DFT results

Pd4S [P-42_1c, No. 114], +2% strain applied along the [110] axis by DFT-r2SCAN (remark: without LO-TO splitting) → highest-frequency Γ mode without LO–TO splitting 326 cm^-1
HfTaNb2Ge2 [I4mm, No. 107] by DFT-PBEsol (remark: without LO-TO splitting) → highest-frequency Γ mode without LO–TO splitting 313 cm^-1
NbPt [Pmma, No. 51], +1.8% shear, axes [010] and [001] by DFT-PBEsol (remark: without LO-TO splitting) → highest-frequency Γ mode without LO–TO splitting 214 cm^-1
Ag2CdSe4 [I4_1/a, No. 88], at p = 8 GPa by DFT-PBEsol (remark: without LO-TO splitting) → highest-frequency Γ mode without LO–TO splitting 244 cm^-1
A15 Mo3Ir, -2% strain applied along the [111] axis by PET-OMat-S (machine-learned potential) (remark: without LO-TO splitting) → highest-frequency Γ mode without LO–TO splitting 268 cm^-1
Hg2Zn5S4Se3 [R3m] by DFT-PBEsol (remark: without LO-TO splitting) → highest-frequency Γ mode without LO–TO splitting 326 cm^-1
double perovskite La2FeCoO6 [R-3, No. 148] by DFT-PBEsol (remark: without LO-TO splitting) → highest-frequency Γ mode without LO–TO splitting 597 cm^-1
LaPdAg2 [R3m, No. 160], in the LaPdCu2 lattice by DFT-HSE06 (remark: without LO-TO splitting) → highest-frequency Γ mode without LO–TO splitting 231 cm^-1
BaAg2Br8 [I422, No. 97] by PET-MAD-S 1.6 (machine-learned potential) (remark: doubtful: it relaxed to a cell whose proportions differ from the given one's by over 8%; without LO-TO splitting) → highest-frequency Γ mode without LO–TO splitting 246 cm^-1
Ag2LaInSi [I4mm, No. 107] by DFT-PBEsol (remark: without LO-TO splitting) → highest-frequency Γ mode without LO–TO splitting 301 cm^-1
SrHgO2 [P6_3/mmc, No. 194], in the CaHgO2 lattice by r2SCAN+D3(BJ)-ATM (remark: without LO-TO splitting) → highest-frequency Γ mode without LO–TO splitting 824 cm^-1
Fe3Ge [Fm-3m] by DFT-r2SCAN (remark: without LO-TO splitting) → highest-frequency Γ mode without LO–TO splitting 282 cm^-1